## NaRhSe2 (space group R-3m)
LDA results
formation energy per atom: -0.70 eV/atom

## Sr3SnO4 (space group Amm2)
vdW-DF2 results
formation energy per atom: -2.74 eV/atom

## C4Ti2WZr (space group R3m)
GGA-PBEsol results
formation energy per atom: -0.69 eV/atom

## LaCN2Cl (space group P21/m)
r2SCAN+rVV10 results
formation energy per atom: -1.54 eV/atom

## B4WZr (space group Immm)
r²SCAN results
formation energy per atom: -0.58 eV/atom

## NbAuAl2 (space group P4/mmm)
LDA results
formation energy per atom: -0.32 eV/atom

## AlGa2Mo3Sb3 (space group Fmm2)
LDA results
remark: doubtful: it includes the strain energy of another functional's geometry
formation energy per atom: -0.11 eV/atom

## AlGaIn2Se4 (space group P1)
r²SCAN results
formation energy per atom: -0.66 eV/atom

## Ag2BaS2SiTe2 (space group C2)
r²SCAN results
formation energy per atom: -0.84 eV/atom

## CaGeIr2Ti (space group I-4m2)
PET-OMat-S (machine-learned potential) results
formation energy per atom: -0.68 eV/atom

## InGa3AlN5 (space group R3m)
r²SCAN results
formation energy per atom: -0.66 eV/atom

## RbBe4As3 (space group P4/mmm)
PET-MAD-S 1.6 (machine-learned potential) results
formation energy per atom: -0.36 eV/atom